## monoclinic ZrO2 in P21/c, Cl on O's site next to Ta on Zr's site, charge 0, spin 1, on the O site with 3 Zr at a mean 2.09 Å, about C1 symmetry, nucleus: Cl with 1 Ta at 2.36 Å, 2 Zr at 2.44 to 2.61 Å and 3 O at 2.65 to 2.71 Å, part of the defect, 2.36 Å from the atom with the most spin
PBEsol on HSE06 geometries results
remark: the sign means little, as η is near 1
eQV_zz/h for ³⁵Cl: 12.1 MHz